DFT results

compound	space group	case	functional	result
Zr3O3N2	Cm	holes	HSE06 + SOC	(PF/τ)_max (300 K) 26 ×10¹⁰ W/(m K² s); (PF/τ)_max (600 K) 39 ×10¹⁰ W/(m K² s); (PF/τ)_max (900 K) 48 ×10¹⁰ W/(m K² s)
BPSe4	I-4	-	HSE06 + SOC	900 K intrinsic carrier concentration 3.3e+14 cm⁻³
BaSn2O3	C2/c	-	r2SCAN + SOC	intrinsic σ/τ along the most conductive axis at 900 K 0.0039 ×10¹⁸ per Ω m s; second-largest principal value of intrinsic σ/τ at 900 K 0.0035 ×10¹⁸ per Ω m s; undoped conductivity-to-relaxation-time ratio in the third most conductive principal direction at 900 K 0.0028 ×10¹⁸ per Ω m s
MnGa2Te3S	P1	-	r2SCAN+rVV10 and PBEsol+U	static dielectric constant κ 11.6